Computed values

intermetallic FeAl5 [#140], neutral Fe vacancy, 24-atom supercell
functional: PBEsol
DOS within ~0.4 eV of EF: 0.511 states/eV per atom

zirconium vanadium nitride (Zr2VN2) [#12], (110) face, 16.4-Å-thick slab
functional: r²SCAN+SOC
remark: doubtful: it includes the strain energy of another functional's geometry
surface energy per unit area: 2.74 J m⁻²

magnesium cadmium zinc oxide (MgCdZn4O6) [#6], substitutional In impurity at the Mg site, 1/4 substitution
functional: PET-OMat-S+D3(BJ) (machine-learned potential)
substitution energy: 2.79 eV

1T-vanadium(IV) sulfide, substitutional Sn impurity at the S site, 1/18 substitution
functional: r2SCAN
remark: doubtful: it includes the strain energy of another functional's geometry
substitution energy: 0.58 eV

Zr2Nb2Ta4Si3Ge [I4mm]
functional: GAM
ΔHf: -0.67 eV/atom

Sr2PdNi3As4 [P-4m2], Sb substituting for As (site 3 of 3), 12.5% Sb
functional: PBEsol+DMFT
largest paramagnetic-state d-shell local moment at long times: 0.200 μ_B
highest instantaneous on-site magnetic moment of the d electrons: 1.015 μ_B

intermetallic RhPt3In [#63], (001) face, 3.9-Å-thick slab
functional: r2SCAN
average nearest-neighbor distance ⟨dNN⟩: 2.698 angstrom
film thickness measured between the outermost atomic centers: 2.793 angstrom
shortest interatomic distance: 2.619 angstrom

intermetallic Nb2Mo [#139], (001) face, 14.6-Å-thick slab
functional: PBEsol
E_vac − EF: 3.86 eV

RhTaO4 [P2/c], (001) surface, 10.2 Å film
functional: r²SCAN+rVV10
surface energy per unit area: 2.08 J m⁻²

intermetallic Ti5Ga11 [#99]
functional: LDA
DOS within ~0.4 eV of EF: 0.424 states/eV per atom

magnesium gallium aluminum nitride (Mg3GaAlN4) [#9]
functional: LDA
calculated widest gap in the density of states around EF: 2.229 eV
calculated gap between the highest occupied and lowest unoccupied levels: 2.229 eV

Pd9Al2Bi [P4/mmm], Cu substituting for Pd (site 1 of 4), 1 in 36
functional: PBEsol
DOS within ~0.4 eV of EF: 0.546 states/eV per atom

strontium gallium silicide (SrGaSi) [#109], substitutional Y impurity at the Sr site, 1/10 substitution
functional: rev-vdW-DF2
DOS within ~0.4 eV of EF: 0.388 states/eV per atom

tantalum(IV) oxide (TaO2) [#88]
functional: r2SCAN
lattice parameter a: 9.695 angstrom
cell length c: 5.951 angstrom
crystallographic density Dx: 10.11 g/cm³
average nearest-neighbor distance ⟨dNN⟩: 1.970 angstrom
shortest interatomic distance: 1.948 angstrom
experimental value: TaO2 (tetragonal, P42/mnm): density 10 g/cm³ (298 K)

Mo2RhNi [P4/mmm]
functional: r2SCAN
DOS within ~0.4 eV of EF: 0.854 states/eV per atom

MgScHfFe [P4mm], neutral Mg vacancy, 32-atom cell, from the pure elements
functional: HSE06
remark: doubtful: it includes the strain energy of another functional's geometry
defect formation energy: -0.67 eV

MgY2F8 [C2/m], (001) surface, 4.3 Å film
functional: HSE06
calculated direct band gap: 9.397 eV

cesium rubidium sodium arsenide (CsRbNaAs) [#186]
functional: PBEsol
remark: doubtful: the gap is so narrow that the bands may be inverted
electron band mass: 0.12 m_0

HfTiSSe3 [#12], ultrathin sheet, N = 2 layers
functional: SOGGA
DOS within ~0.2 eV of EF: 0.143 states/eV per atom

YSnSbO6 [#162]
functional: SevenNet-0 (machine-learned potential)
second-order elastic constant C44: 49.16 GPa
maximum phonon frequency at Γ (simulation cell): 633.1 1/cm
Poisson's ratio νH in the Hill approximation: 0.305
longitudinal wave speed cL in a polycrystal: 5.664 km/s
isotropic aggregate VS: 3.003 km/s
elastic Debye temperature θD: 416.6 K

intermetallic VMn2Al5 [#139], neutral H at an interstitial site, 32-atom supercell
functional: r2SCAN
remark: doubtful
maximum atomic displacement in the host lattice: 0.125 angstrom

ruthenium silicide (Ru2Si) [#62], (010) face, 6.0-Å-thick slab
functional: PET-OMat-S (machine-learned potential)
surface energy per unit area: 2.22 J m⁻²

intermetallic Ta6WMo5 [#71]
functional: PBEsol
cell volume per atom: 16.3 A^3/atom

indium gallium selenide (InGaSe2) [#44]
functional: r²SCAN+D3(BJ)
ΔHf: -0.65 eV/atom